Simulation summary

Compound, Space group, Theory, Remark, Formation energy [eV/atom]
Be3CdSe2Te2, "Fmm2, No. 42", DFT-HSE06, doubtful: it includes the strain energy of another functional's geometry, -0.62